[r2SCAN+SOC] Sc2HfRu3 [P4/mmm], neutral Sc-on-Hf antisite, 24-atom cell, from the pure elements: formation energy E_f = 0.76 eV
[WC] Mn2Pt3Ni5 [P4/mmm]: average DOS within approximately ±0.4 eV of the Fermi level = 1.290 states/eV per atom, spin polarization ratio near the Fermi energy = -10.87 %, maximum atom-resolved spin moment = 3.393 μB
[DFT (PBEsol)] Y2ZrO5 [C2/c], Cl substituting for O (site 3 of 3), 1 in 20: total magnetization of the cell = 1 μB, maximum atom-resolved spin moment = 0.166 μB
[r2SCAN+D3(BJ)] Te4O6ClF3 [P1] (remark: doubtful: the cell and its end members may not have kept one structure): mixing energy relative to Te2O3F2 and Te2O3Cl2 in the P-1 structure = 17.50 meV atom⁻¹
[v2-sregTM] manganese aluminum [Pm-3m], substitutional Li on the Al site (Li_Al), sublattice concentration 1/16: average DOS within approximately ±0.4 eV of the Fermi level = 0.787 states/eV per atom, spin polarization ratio near the Fermi energy = -69.43 %, total magnetization of the cell = 32.26 μB, maximum atom-resolved spin moment = 2.199 μB
[DFT (r2SCAN)] Pt12HfIn7 [P-6m2], near configuration (remark: doubtful: the reference from which the result counts may be unsound): binding energy E_b of the defect pair (negative for attraction) = -0.148 eV
[DFT (r2SCAN)] Nb2Cr3Fe [R-3m], substitutional Sc on the Nb site (Sc_Nb), sublattice concentration 1/8: average DOS within approximately ±0.4 eV of the Fermi level = 0.829 states/eV per atom, spin polarization ratio near the Fermi energy = 27.54 %, total magnetization of the cell = 12.17 μB, maximum atom-resolved spin moment = 2.505 μB
[MS-B86bl] Mo2CrRuN4 [P3m1], (11-20) surface, 7.0 Å film: average DOS within approximately ±0.2 eV of the Fermi level = 0.565 states/eV per atom
[MACE-MPA-0 (machine-learned potential)] Pd3Au [I4/mmm], (100) face, 3.9 Å thick film: surface energy σ = 1.33 J m⁻²
[v2-sregTM] rhombohedral trinickel diselenide [R32], (0001) face, 14.2 Å thick film: work function φ = 5.27 eV
[PET-MAD-S 1.6 (machine-learned potential)] Cu2HgGeSTe3 [Cm], (010) face, 8.5 Å thick film: surface energy σ = 0.39 J m⁻²
[hybrid DFT (HSE06)] strontium tellurate [I41/a], neutral vacant Te site (Va_Te), 24-atom supercell (remark: doubtful: two programs disagree under PBEsol): maximum atom-resolved spin moment = 1.413 μB
[DFT (PBEsol)] Ti6TaCo5 [Immm], (001) surface, 18.9 Å film: work function φ = 4.29 eV
[EAM (force field)] WPt5Cu4 [P4/mmm], (110) face, 3.9 Å thick film: surface energy σ = 2.46 J m⁻²
[PBEsol+D3(BJ)] BaH2TeO2F4 [Pmn21], (100) surface, 16.4 Å film (remark: doubtful: it includes the strain energy of another functional's geometry): surface energy σ = 0.34 J m⁻²
[r2SCAN-L] cesium tetrafluoroarsenate(III) [C2], (100) face, 15.2 Å thick film: E_vac − E_CBM = 1.87 eV